First-principles data

Compound  Symmetry  Functional  Electron effective mass [m0]
tetragonal gold gallium tin selenide (AuGaSnSe4)  I-4, #82  vdW-DF  0.11